First-principles data

Compound; Case; Functional; Remark; Average distance from Mo to its nearest neighbors [Å]; Mo off-center displacement [Å]; Average bond length of the replaced host atom before doping [Å]
2H-WSe2 (P63/mmc) with Mo on 4.17% of the W sites (6.7×10²⁰ cm⁻³); bulk layered crystal, periodic array of neutral dopants, at the undoped r2SCAN+rVV10 lattice, site symmetry -6m2; r2SCAN+rVV10; not checked against measurements; 2.533; 0.00; 2.533